Task: estimate the PET-OMat-S+D3(BJ) (machine-learned potential) result for Zn<sub>2</sub>GeP<sub>2</sub>Br<sub>2</sub> [C2].
Answer: cell volume per atom 23.7 A^3/atom

Task: estimate the PBE+U result for MnPdAs<sub>2</sub>O<sub>7</sub> [C2/c].
Answer: heat of formation -1.56 eV atom⁻¹

Q: What does DFT (PBE) give for cubic perovskite CsMgF<sub>3</sub>?
A: The cell volume per atom is 15.3 A^3/atom.

Task: estimate the AM05 result for HfZr<sub>2</sub>GeO<sub>8</sub> [Cm].
Answer: cell volume per atom 13.4 A^3/atom

Q: What does SevenNet-0+D3(BJ) (machine-learned potential) give for Cu<sub>2</sub>InAlO<sub>4</sub> [C2/m] (ε_[100] = -0.5%, uniaxial)?
A: The energy difference ΔE with respect to the unstrained lattice is 0.249 meV/atom and the uniaxial stress (tension positive) is -1.327 GPa.

Q: What does DFT (PBEsol) give for WTi<sub>3</sub>Si<sub>4</sub> [Pmm2] ((010) in-plane biaxial strain of +0.5%)?
A: The mean density of states in a window of roughly ±0.2 eV centred on E<sub>F</sub> is 0.501 states/eV per atom, the energy difference ΔE with respect to the unstrained lattice is 0.571 meV/atom and the average in-plane normal stress (+ tensile, − compressive) is 1.187 GPa.

Q: What does DFT (PBEsol) give for perovskite Ti<sub>3</sub>AlN (ε_[110] = +1%, uniaxial)?
A: The calculated band-gap energy is 0.00 eV.

Q: What does DFT (PBEsol) give for Sc<sub>2</sub>ZnSi [P4/mmm] (under 4.5 GPa)?
A: The a is 3.287 Å, the cell parameter along the c axis is 6.208 Å, the crystal density is 4.541 g/cm³, the average nearest-neighbor distance is 2.791 Å, the minimum first-shell coordination distance d<sub>min</sub> of Si is 2.788 Å and the maximum distance from Si to its first-shell neighbors is 3.287 Å.